Calculated properties

Task: estimate the r²SCAN+rVV10 result for GeBr2F2 in C2/c.
Answer: heat of formation -1.6 eV atom⁻¹

Task: estimate the DFT-PBEsol result for orthorhombic Sc-Ni-Al compound ScNiAl2 in Cmcm, orthorhombic.
Answer: heat of formation -0.7 eV atom⁻¹

Q: What does DFT (r2SCAN) give for Ho3SiS2 in Immm?
A: The heat of formation is -1.9 eV atom⁻¹.

Task: estimate the hybrid DFT (HSE06) result for monoclinic silver platinum oxide (AgPtO2) in P2/m, monoclinic.
Answer: heat of formation -0.4 eV atom⁻¹

Task: estimate the r²SCAN+rVV10 result for hexagonal SeTe2 in P63mc, hexagonal.
Answer: heat of formation 0.0 eV atom⁻¹

Task: estimate the r²SCAN+U result for orthorhombic tungsten molybdenum oxide (WMoO4) in Cmmm, orthorhombic.
Answer: heat of formation -2.1 eV atom⁻¹

Q: What does DFT (r2SCAN) give for orthorhombic rubidium lead oxide (Rb2PbO3) in Pnma, orthorhombic?
A: The heat of formation is -1.3 eV atom⁻¹.

Q: What does DFT (r2SCAN) give for hexagonal Y-Re-Al compound Y2ReAl3 in P63/mmc, hexagonal?
A: The heat of formation is -0.5 eV atom⁻¹.

Q: What does DFT (r2SCAN) give for orthorhombic NbO6RbTe in Imma, orthorhombic?
A: The heat of formation is -2.1 eV atom⁻¹.

Q: What does DFT (r2SCAN) give for La3Zn4Ge4 in Immm?
A: The heat of formation is -0.7 eV atom⁻¹.

Q: What does r²SCAN+rVV10 give for triclinic As2S4Sb in P1, triclinic?
A: The heat of formation is -0.1 eV atom⁻¹.

Task: estimate the DFT (r2SCAN) result for rhombohedral Ba2BiO6Sb.
Answer: heat of formation -2.2 eV atom⁻¹

Q: What does r²SCANh give for orthorhombic barium titanium oxide (Ba4Ti3O10) in Fmm2, orthorhombic?
A: The heat of formation is -3.4 eV atom⁻¹.

Task: estimate the hybrid DFT (HSE06) result for cubic GeIn4S4 in Pa-3, cubic.
Answer: heat of formation -0.6 eV atom⁻¹

Task: estimate the DFT (r2SCAN) result for Ba2Cu(AsO4)2 in C2/m.
Answer: heat of formation -2.0 eV atom⁻¹

Task: estimate the DFT (r2SCAN) result for tetragonal Hf-Zr-Zn compound HfZr5Zn4 in P4mm, tetragonal.
Answer: heat of formation -0.2 eV atom⁻¹

Experiment gives GeO (phase not stated) a formation enthalpy of -62.6 kcal/mol (298.15 K, brown form).
Q: What does hybrid DFT (HSE06) give for orthorhombic GeO in P212121, orthorhombic?
A: The heat of formation is -1.1 eV atom⁻¹.

Measurements on Mg2Si (Fm-3m) find a formation enthalpy of -63.59 kJ/mol (cubic).
Task: estimate the DFT (r2SCAN) result for cubic magnesium silicide (Mg2Si) in Fm-3m, cubic.
Answer: heat of formation -0.2 eV atom⁻¹

Task: estimate the DFT (r2SCAN) result for MgHfF6 in R-3.
Answer: heat of formation -4.0 eV atom⁻¹

Q: What does DFT (r2SCAN) give for hexagonal FeInO3 in P63/mmc?
A: The heat of formation is -1.8 eV atom⁻¹.

Q: What does DFT (r2SCAN) give for Al2CO in R-3m?
A: The heat of formation is -1.4 eV atom⁻¹.

Q: What does DFT (r2SCAN) give for orthorhombic zirconium boride (Zr2B3) in Cmcm, orthorhombic?
A: The heat of formation is -0.9 eV atom⁻¹.

Q: What does DFT (r2SCAN) give for tetragonal Ag2S4SiSr in I-42m, tetragonal?
A: The heat of formation is -1.0 eV atom⁻¹.

Q: What does DFT (r2SCAN) give for orthorhombic Sc-Sn compound Sc3Sn7 in Cmmm, orthorhombic?
A: The heat of formation is -0.3 eV atom⁻¹.

Q: What does DFT (r2SCAN) give for GdCu4In in F-43m?
A: The heat of formation is -0.3 eV atom⁻¹.

Q: What does r²SCAN+rVV10 give for monoclinic DyS6Sb3 in P21/m, monoclinic?
A: The heat of formation is -0.8 eV atom⁻¹.

Task: estimate the r²SCANh result for rhombohedral GaLaO3 in R-3c, rhombohedral.
Answer: heat of formation -3.0 eV atom⁻¹

Q: What does DFT (r2SCAN) give for orthorhombic As2Sc3Se in Pmmn, orthorhombic?
A: The heat of formation is -1.7 eV atom⁻¹.

Task: estimate the r²SCAN+rVV10 result for orthorhombic hafnium zirconium nitride (Hf2ZrN4) in Pnma, orthorhombic.
Answer: heat of formation -1.9 eV atom⁻¹

Q: What does r²SCAN+rVV10 give for CsGaS2-mC16?
A: The heat of formation is -1.3 eV atom⁻¹.

Q: What does DFT (r2SCAN) give for orthorhombic hafnium aluminum silicide (Hf2AlSi) in Amm2, orthorhombic?
A: The heat of formation is -0.7 eV atom⁻¹.

Task: estimate the DFT (r2SCAN) result for triclinic nickel indium fluoride (NiInF6) in P-1, triclinic.
Answer: heat of formation -2.4 eV atom⁻¹